First-principles data

gaseous PbO2⁺ (doublet, rearranged, cation of: lead dioxide) was studied in ωB97X-D3(BJ), where its minimum Pb-O distance equals 2.217 Å and its O–Pb–O angle equals 35 degrees.